Simulation summary

We ran DFT-r2SCAN on Tb2FeC4 (space group Ibam) and found that its vibrational Helmholtz free energy at 50 K is 78 meV atom⁻¹, its vibrational Helmholtz free energy at 100 K is 76 meV atom⁻¹, its vibrational Helmholtz free energy at 200 K is 67 meV atom⁻¹, its vibrational Helmholtz free energy at 298 K is 50 meV atom⁻¹, its vibrational Helmholtz free energy at 600 K is -35 meV atom⁻¹ and its vibrational Helmholtz free energy at 1000 K is -202 meV atom⁻¹.